DFT results

glassy In₂O₃, In atom (bonded to 6 O; to 5 O without the defect; 3.10 Å from the defect) at interstitial H (charge -1; as H on metal; nearest metals In at 1.7 Å, In at 2.0 Å, In at 3.0 Å, In at 3.1 Å and In at 3.1 Å) by DFT-r2SCAN (remark: not checked against measurements; a learned potential made the glass; usually not the lowest form at this charge; includes a lasting rearrangement of the glass; without the cell's charged background, about 0.2 eV higher per unit of positive charge; with the core hole its sign may differ) -> initial-state In 1s binding-energy shift (relative to its element's mean in the defect-free film) 0.08 eV, initial-state In 1s binding-energy shift (relative to the same atom without the defect) 0.12 eV
amorphous indium-gallium oxide (1:1 In:Ga), In atom (bonded to 5 O and 1 H; to 6 O without the defect; 2.08 Å from the defect) at an O vacancy holding one H (charge -1; as H on metal; the missing O was bonded to 1 In and 2 Ga; nearest metals Ga at 1.9 Å, Ga at 2.1 Å, In at 2.2 Å, In at 3.5 Å and Ga at 3.7 Å) by DFT-r2SCAN (remark: not checked against measurements; a learned potential made the glass; metals trap two of the electrons, and in HSE06 such forms are almost never as stable as charge +1; without the cell's charged background, about 0.2 eV higher per unit of positive charge; with the core hole its sign may differ) -> initial-state In 1s binding-energy shift (relative to its element's mean in the defect-free film) -0.14 eV, initial-state In 1s binding-energy shift (relative to the same atom without the defect) 0.18 eV
amorphous indium-zinc oxide (2:1 In:Zn), In atom (bonded to 6 O; 3.93 Å from the defect) at interstitial H (charge +1; as a hydroxyl; nearest metals Zn at 2.4 Å, Zn at 2.5 Å, In at 2.6 Å, In at 2.7 Å and In at 2.9 Å) by DFT-r2SCAN (remark: not checked against measurements; a learned potential made the glass; without the cell's charged background, about 0.2 eV higher per unit of positive charge; with the core hole its sign may differ) -> initial-state In 1s binding-energy shift (relative to its element's mean in the defect-free film) 0.11 eV, initial-state In 1s binding-energy shift (relative to the same atom without the defect) 0.02 eV
low-density amorphous InGaZnO₄ (5.24 g/cm³), In atom (bonded to 5 O; to 6 O without the defect; 2.05 Å from the defect) at an O vacancy (charge +2; the missing O was bonded to 2 In and 2 Zn; nearest metals In at 2.0 Å, Zn at 2.2 Å, Zn at 2.3 Å, Ga at 3.4 Å and Ga at 3.8 Å) by DFT-r2SCAN (remark: not checked against measurements; a learned potential made the glass; includes a lasting rearrangement of the glass; without the cell's charged background, about 0.2 eV higher per unit of positive charge; with the core hole its sign may differ) -> initial-state In 1s binding-energy shift (relative to its element's mean in the defect-free film) 0.02 eV, initial-state In 1s binding-energy shift (relative to the same atom without the defect) 0.60 eV
amorphous indium-zinc oxide (1:1 In:Zn), In atom (with a share of the trapped electrons; neighbours O at 2.05, 2.18 and 2.22 Å; nearest metal In at 2.95 Å; 3.88 Å from the defect) at interstitial H (charge -1; as a hydroxyl; nearest metals In at 2.6 Å, In at 2.6 Å, Zn at 2.7 Å, In at 2.7 Å and In at 2.9 Å) by DFT-r2SCAN (remark: not checked against measurements; a learned potential made the glass; it may ionize in a larger cell; metals trap two of the electrons, and in HSE06 such forms are almost never as stable as charge +1; without the cell's charged background, about 0.2 eV higher per unit of positive charge; with the core hole its sign may differ) -> initial-state In 1s binding-energy shift (relative to its element's mean in the defect-free film) 0.56 eV, initial-state In 1s binding-energy shift (relative to the same atom without the defect) -0.01 eV
amorphous In-Ga-Zn oxide (In:Ga:Zn = 10:1:1), In atom (bonded to 6 O; 3.35 Å from the defect) at interstitial H (charge +1; as a hydroxyl; nearest metals In at 2.6 Å, In at 2.6 Å, Ga at 2.7 Å, In at 3.1 Å and Zn at 3.2 Å) by DFT-r2SCAN (remark: not checked against measurements; a learned potential made the glass; without the cell's charged background, about 0.2 eV higher per unit of positive charge; with the core hole its sign may differ) -> initial-state In 1s binding-energy shift (relative to its element's mean in the defect-free film) 0.34 eV, initial-state In 1s binding-energy shift (relative to the same atom without the defect) -0.04 eV
amorphous mixed oxide of indium, gallium and zinc in the atomic proportions 3:1:2, In atom (bonded to 6 O; 3.29 Å from the defect) at interstitial H (charge -1; as H on metal; nearest metals Zn at 1.6 Å, Zn at 1.7 Å, Ga at 3.1 Å, In at 3.3 Å and In at 3.3 Å) by DFT-r2SCAN (remark: not checked against measurements; a learned potential made the glass; usually not the lowest form at this charge; without the cell's charged background, about 0.2 eV higher per unit of positive charge; with the core hole its sign may differ) -> initial-state In 1s binding-energy shift (relative to its element's mean in the defect-free film) -0.05 eV, initial-state In 1s binding-energy shift (relative to the same atom without the defect) -0.01 eV
amorphous mixed oxide of indium, gallium and zinc in the atomic proportions 2:2:1, In atom (neighbours O at 2.11, 2.13, 2.21, 2.22, 2.39 and 2.40 Å; nearest metal Ga at 3.10 Å), defect-free, quenched sample 3 by DFT-r2SCAN (remark: not checked against measurements; a learned potential made the glass) -> initial-state In 1s binding-energy shift (relative to its element's mean in the defect-free film) 0.25 eV
amorphous indium-zinc oxide (5:1 In:Zn), In atom (bonded to 6 O; 3.09 Å from the defect) at interstitial H (charge +1; as a hydroxyl; nearest metals In at 2.5 Å, In at 2.7 Å, In at 2.8 Å, In at 2.8 Å and In at 2.9 Å) by DFT-r2SCAN (remark: not checked against measurements; a learned potential made the glass; without the cell's charged background, about 0.2 eV higher per unit of positive charge; with the core hole its sign may differ) -> initial-state In 1s binding-energy shift (relative to its element's mean in the defect-free film) -0.47 eV, initial-state In 1s binding-energy shift (relative to the same atom without the defect) 0.00 eV
amorphous mixed oxide of indium, gallium and zinc in the atomic proportions 3:1:1, In atom (bonded to 6 O; 3.58 Å from the defect) at an O vacancy (charge +2; the missing O was bonded to 4 In; nearest metals In at 2.3 Å, In at 2.4 Å, In at 2.5 Å, In at 2.6 Å and In at 3.6 Å) by DFT-r2SCAN (remark: not checked against measurements; a learned potential made the glass; without the cell's charged background, about 0.2 eV higher per unit of positive charge; with the core hole its sign may differ) -> initial-state In 1s binding-energy shift (relative to its element's mean in the defect-free film) 0.33 eV, initial-state In 1s binding-energy shift (relative to the same atom without the defect) 0.42 eV
amorphous mixed oxide of indium, gallium and zinc in the atomic proportions 2:1:1, In atom (bonded to 5 O; 2.52 Å from the defect) at an O vacancy holding two H (charge +2; as one H on metal and a hydroxyl; the missing O was bonded to 2 In and 2 Zn; nearest metals Zn at 1.9 Å, In at 2.2 Å, In at 2.2 Å, Zn at 2.6 Å and Zn at 3.5 Å) by DFT-r2SCAN (remark: not checked against measurements; a learned potential made the glass; without the cell's charged background, about 0.2 eV higher per unit of positive charge; with the core hole its sign may differ) -> initial-state In 1s binding-energy shift (relative to its element's mean in the defect-free film) 0.23 eV, initial-state In 1s binding-energy shift (relative to the same atom without the defect) -0.10 eV
amorphous mixed oxide of indium, gallium and zinc in the atomic proportions 4:1:1, In atom (neighbours O at 2.06, 2.10, 2.12, 2.21 and 2.21 Å; nearest metal Ga at 3.12 Å; 2.29 Å from the defect) at an O vacancy (charge +2; the missing O was bonded to 2 In and 2 Ga; nearest metals Ga at 2.2 Å, In at 2.3 Å, In at 2.5 Å, Ga at 2.8 Å and Zn at 3.3 Å) by DFT-r2SCAN (remark: not checked against measurements; a learned potential made the glass; includes a lasting rearrangement of the glass; without the cell's charged background, about 0.2 eV higher per unit of positive charge; with the core hole its sign may differ) -> initial-state In 1s binding-energy shift (relative to its element's mean in the defect-free film) 0.14 eV, initial-state In 1s binding-energy shift (relative to the same atom without the defect) 0.47 eV
amorphous mixed oxide of indium, gallium and zinc in the atomic proportions 1:2:1, In atom (bonded to 6 O; 3.78 Å from the defect) at an O vacancy holding one H (charge +1; as H on metal; the missing O was bonded to 1 In, 2 Ga and 1 Zn; nearest metals Ga at 1.8 Å, In at 2.0 Å, Ga at 2.5 Å, Zn at 2.6 Å and Ga at 3.7 Å) by DFT-r2SCAN (remark: not checked against measurements; a learned potential made the glass; without the cell's charged background, about 0.2 eV higher per unit of positive charge; with the core hole its sign may differ) -> initial-state In 1s binding-energy shift (relative to its element's mean in the defect-free film) 0.41 eV, initial-state In 1s binding-energy shift (relative to the same atom without the defect) 0.12 eV
amorphous indium-gallium oxide (3:1 In:Ga), In atom (bonded to 5 O; 3.60 Å from the defect) at an O vacancy holding two H (charge +2; as one H on metal and a hydroxyl; the missing O was bonded to 1 In and 2 Ga; nearest metals Ga at 1.7 Å, Ga at 2.2 Å, In at 2.4 Å, In at 3.2 Å and Ga at 3.4 Å) by DFT-r2SCAN (remark: not checked against measurements; a learned potential made the glass; includes a lasting rearrangement of the glass; without the cell's charged background, about 0.2 eV higher per unit of positive charge; with the core hole its sign may differ) -> initial-state In 1s binding-energy shift (relative to its element's mean in the defect-free film) -0.13 eV, initial-state In 1s binding-energy shift (relative to the same atom without the defect) 0.22 eV
amorphous indium-gallium oxide (1:2 In:Ga), In atom (bonded to 5 O; 3.72 Å from the defect) at interstitial H (charge +1; as a hydroxyl; nearest metals Ga at 2.3 Å, In at 2.5 Å, Ga at 2.7 Å, Ga at 2.8 Å and In at 3.1 Å) by DFT-r2SCAN (remark: not checked against measurements; a learned potential made the glass; without the cell's charged background, about 0.2 eV higher per unit of positive charge; with the core hole its sign may differ) -> initial-state In 1s binding-energy shift (relative to its element's mean in the defect-free film) -0.04 eV, initial-state In 1s binding-energy shift (relative to the same atom without the defect) 0.12 eV
amorphous In-Ga-Zn oxide (In:Ga:Zn = 5:1:6), In atom (bonded to 5 O; 3.69 Å from the defect) at an O vacancy (charge +2; the missing O was bonded to 1 In, 1 Ga and 2 Zn; nearest metals Zn at 2.0 Å, Ga at 2.1 Å, In at 2.3 Å, Zn at 2.8 Å and Zn at 3.0 Å) by DFT-r2SCAN (remark: not checked against measurements; a learned potential made the glass; without the cell's charged background, about 0.2 eV higher per unit of positive charge; with the core hole its sign may differ) -> initial-state In 1s binding-energy shift (relative to its element's mean in the defect-free film) 0.39 eV, initial-state In 1s binding-energy shift (relative to the same atom without the defect) 0.41 eV
amorphous In-Zn oxide (In:Zn = 1:3), In atom (bonded to 5 O; 3.67 Å from the defect) at an O vacancy (charge +2; the missing O was bonded to 1 In and 3 Zn; nearest metals Zn at 2.0 Å, Zn at 2.3 Å, In at 2.6 Å, Zn at 2.7 Å and Zn at 3.3 Å) by DFT-r2SCAN (remark: not checked against measurements; a learned potential made the glass; without the cell's charged background, about 0.2 eV higher per unit of positive charge; with the core hole its sign may differ) -> initial-state In 1s binding-energy shift (relative to its element's mean in the defect-free film) 0.15 eV, initial-state In 1s binding-energy shift (relative to the same atom without the defect) 0.09 eV
amorphous In-Ga-Zn oxide (In:Ga:Zn = 1:3:2), In atom (bonded to 5 O; 4.00 Å from the defect) at an O vacancy (charge +2; the missing O was bonded to 3 Ga; nearest metals Ga at 1.9 Å, Ga at 1.9 Å, Ga at 2.4 Å, Zn at 2.7 Å and Zn at 3.1 Å) by DFT-r2SCAN (remark: not checked against measurements; a learned potential made the glass; without the cell's charged background, about 0.2 eV higher per unit of positive charge; with the core hole its sign may differ) -> initial-state In 1s binding-energy shift (relative to its element's mean in the defect-free film) 0.89 eV, initial-state In 1s binding-energy shift (relative to the same atom without the defect) 0.77 eV
amorphous mixed oxide of indium, gallium and zinc in the atomic proportions 1:4:1, In atom (bonded to 5 O; 3.33 Å from the defect) at interstitial H (charge -1; as H on metal; nearest metals Ga at 1.6 Å, Zn at 2.5 Å, Ga at 2.7 Å, In at 2.9 Å and In at 3.3 Å) by DFT-r2SCAN (remark: not checked against measurements; a learned potential made the glass; usually not the lowest form at this charge; without the cell's charged background, about 0.2 eV higher per unit of positive charge; with the core hole its sign may differ) -> initial-state In 1s binding-energy shift (relative to its element's mean in the defect-free film) 0.13 eV, initial-state In 1s binding-energy shift (relative to the same atom without the defect) 0.01 eV
amorphous indium-gallium oxide (1:5 In:Ga), In atom (bonded to 5 O; 3.94 Å from the defect) at an O vacancy holding two H (charge +2; as one H on metal and a hydroxyl; the missing O was bonded to 1 In and 3 Ga; nearest metals Ga at 1.9 Å, Ga at 2.2 Å, Ga at 2.3 Å, In at 2.5 Å and Ga at 3.6 Å) by DFT-r2SCAN (remark: not checked against measurements; a learned potential made the glass; without the cell's charged background, about 0.2 eV higher per unit of positive charge; with the core hole its sign may differ) -> initial-state In 1s binding-energy shift (relative to its element's mean in the defect-free film) -0.01 eV, initial-state In 1s binding-energy shift (relative to the same atom without the defect) 0.27 eV
amorphous mixed oxide of indium, gallium and zinc in the atomic proportions 5:1:3, In atom (bonded to 6 O; 2.90 Å from the defect) at interstitial H (charge +1; as a hydroxyl; nearest metals Zn at 2.4 Å, In at 2.7 Å, In at 2.9 Å, In at 2.9 Å and In at 2.9 Å) by DFT-r2SCAN (remark: not checked against measurements; a learned potential made the glass; includes a lasting rearrangement of the glass; without the cell's charged background, about 0.2 eV higher per unit of positive charge; with the core hole its sign may differ) -> initial-state In 1s binding-energy shift (relative to its element's mean in the defect-free film) -0.31 eV, initial-state In 1s binding-energy shift (relative to the same atom without the defect) -0.08 eV
amorphous indium-zinc oxide (1:2 In:Zn), In atom (bonded to 5 O; to 6 O without the defect; 2.33 Å from the defect) at an O vacancy (charge 0; the missing O was bonded to 3 In and 1 Zn; nearest metals In at 1.2 Å, Zn at 2.1 Å, In at 2.3 Å, In at 3.1 Å and In at 3.2 Å) by DFT-r2SCAN (remark: not checked against measurements; a learned potential made the glass; the structure isn't a minimum in HSE06; with the core hole its sign may differ) -> initial-state In 1s binding-energy shift (relative to its element's mean in the defect-free film) 0.00 eV, initial-state In 1s binding-energy shift (relative to the same atom without the defect) 0.30 eV